{"compound": "monoclinic InGa₅TeSe₅", "space_group": "Cm", "system": "2D sheet, 1L", "method": "r²SCAN+D3(BJ)", "remark": "doubtful", "ionization energy [eV]": 5.9}
{"compound": "(0 0 1)-oriented tetragonal YSc₂N₃ surface", "space_group": "P4/nmm", "system": "13.8 Å thin film", "method": "r²SCAN", "ionization energy [eV]": 2.8}
{"compound": "(0 1 0)-oriented orthorhombic ordered Cd₀.₈Hg₀.₂S₀.₆Se₀.₄ surface", "space_group": "Imm2", "system": "10.5 Å thin film", "method": "DFT-LDA", "ionization energy [eV]": 5.9}
{"compound": "(0 1 0)-oriented monoclinic KAsF₆ surface", "space_group": "C2/m", "system": "7.7 Å thin film", "method": "HISS", "ionization energy [eV]": 12.5}
{"compound": "(0 0 1)-oriented α-ThCl₄ surface", "system": "12.8 Å thin film", "method": "HSE", "ionization energy [eV]": 9.3}
{"compound": "(0 0 1)-oriented monoclinic CsVSe₂ surface", "space_group": "C2/c", "system": "5.3 Å thin film", "method": "HSE", "ionization energy [eV]": 5.1}
{"compound": "Ga2Al3N5", "space_group": "I4/mmm", "system": "(001) surface, 10.3 Å film", "method": "optPBE-vdW", "ionization energy [eV]": 5.1}
{"compound": "(1 0 0)-oriented orthorhombic K₃F₂Br surface", "space_group": "Immm", "system": "6.4 Å thin film", "method": "HSE", "ionization energy [eV]": 5.4}
{"compound": "(0 0 1)-oriented orthorhombic BiAsS₃ surface", "space_group": "Pnma", "system": "13.0 Å thin film", "method": "HISS", "ionization energy [eV]": 6.2}
{"compound": "(0 1 0)-oriented monoclinic CaBiO₂Cl surface", "space_group": "P2₁/m", "system": "4.1 Å thin film", "method": "r²SCAN", "ionization energy [eV]": 6.4}
{"compound": "monoclinic Hf₂SnSe₆", "space_group": "C2/m", "system": "2D sheet, thickness of 2 layers", "method": "optB86b-vdW", "ionization energy [eV]": 5.9}
{"compound": "(0 1 0)-oriented monoclinic CdZn₂Se₃ surface", "space_group": "Cc", "system": "12.3 Å thin film", "method": "HISS", "ionization energy [eV]": 6.6}